| crystal | symmetry | method | result |
|---|---|---|---|
| YCu7O12 | Im-3 | r2SCAN | magnetic moment 0.00 μB/atom |
| Ca6Au5Zn | Immm | r2SCAN | imaginary part of the interband dielectric function at 0.5 eV 29; imaginary part of the interband dielectric function at 0.75 eV 8.8; imaginary part of the interband dielectric function at 1 eV 5.0; imaginary part of the interband dielectric function at 1.25 eV 3.8; imaginary part of the interband dielectric function at 1.5 eV 3.3; imaginary part of the interband dielectric function at 2 eV 3.2 |
| YMg2Au4Sn | R-3m, No. 166 | r2SCAN | N(EF) 0.34 per eV per atom |
| Sr2Ni3PtSb4 | P-4m2, No. 115 | r2SCAN | position of the reflectivity dip 460 nm; reflectivity at the dip wavelength 35 % |